Calculations on NbNa5O5 (space group C2/c) with r2SCAN yield a niobium electric field gradient (Vzz) of 9.96 ×10²¹ V/m², an EFG asymmetry parameter η at the Nb site of 0.50, an abs(CQ) for Nb of 77.1 MHz and a highest ν_NQR(Nb) of 12.6 MHz.
With r2SCAN+U, we obtain for Mg4Mo3O12 (space group Pnma) a splitting between the top valence band and the next same-spin band of 0.00 eV.
Calculations on SnZnAcH (space group P3m1) with r2SCAN yield a conduction-band effective mass parallel to the ab plane of 0.41 m₀ and a me* along c of 0.50 m₀.
Calculations on Pb3Ti2O7 (space group I4/mmm) with r2SCAN yield a titanium electric field gradient (Vzz) of -0.49 ×10²¹ V/m², an EFG asymmetry parameter η at the Ti site of 0.00, an abs(CQ) for Ti of 2.91 MHz and a highest ν_NQR(Ti) of 0.624 MHz.
With r2SCAN, we obtain for CuZrMg (space group I4mm) a Drude plasma frequency of 5.03 eV, a Fermi velocity vF (rms) of 5.02 ×10⁵ m/s, a product of electrical resistivity ρ and carrier mean free path λ of 10.1 ×10⁻¹⁶ Ω m², a plasma frequency along the direction where it is lowest of 4.38 eV, a max. plasma freq. of 5.32 eV and a resistivity × MFP along the best axis of 9.17 ×10⁻¹⁶ Ω m².
With r2SCAN+U+rVV10, we obtain for Mn2F7 (space group P-1) an elastic constant C45 of 2.3 GPa, an elastic constant C46 of -0.9 GPa and an elastic constant C56 of -0.4 GPa.
Calculations on SiO2 (silica) (space group P2_12_12_1) with r2SCAN yield an energy above hull (E_hull) of 10 meV per atom, a cohesive energy (E_coh) of 6.46 eV/atom and a calculated density of 2.22 g/cm^3. Experimentally, SiO2 (hexagonal quartz-like) has a density of 2.65 g/cm³. Experimentally, SiO2 (α-quartz, P3121) has a cohesive energy of 6.3861 eV per atom (0 K).
Calculations on Li2SrMgCl6 (space group R3) with r2SCAN yield a conduction-band effective mass parallel to the ab plane of 0.43 m₀ and a me* along c of 0.45 m₀.
With r2SCAN+rVV10, we obtain for Po3Br (space group P-1) a nearest-neighbour Po–Po distance of 2.96 Å and a Po–Br nearest-neighbor distance of 3.21 Å.
Calculations on InTl2NaI4 (space group P2/m) with r2SCAN+rVV10 yield a mean Bader effective charge QB of Na of 0.87 e, a mean Bader effective charge QB of Tl of 0.58 e, a mean Bader effective charge QB of In of 0.62 e and a mean Bader effective charge QB of I of -0.67 e.
With r2SCAN, we obtain for Sc3Ni7Cu2 (space group R-3m) a width of the photon-energy range with hyperbolic dispersion of 0.00 eV and an avg. Im ε_inter for λ from 800 to 2500 nm of 60.
With r2SCAN+rVV10, we obtain for PaPb3Tl2Se6 (space group C2/m) a saturation magnetization of 0.033 T.
Calculations on Zn5Ag2Y (space group Immm) with r2SCAN yield an imaginary part of the dielectric constant due to interband transitions at 3 eV of 12 and an imaginary part of the dielectric constant due to interband transitions at 5 eV of 4.4.
Calculations on BaCl2·H2O (space group Pnma) with r2SCAN yield an elastic constant C11 of 47.9 GPa, an elastic constant C12 of 24.2 GPa, an elastic constant C13 of 21.7 GPa, an elastic constant C22 of 51.1 GPa, an elastic constant C23 of 20.7 GPa and an elastic constant C33 of 43.6 GPa.
Calculations on C11H10Cl2N4OZn (space group Fdd2) with HSE06 yield a calculated electronic band gap of 4.46 eV.
With r2SCAN+rVV10, we obtain for TlRbBr4 (space group Pnna) a mean energy of the filled bromine 4p states measured from the valence band edge of -0.98 eV.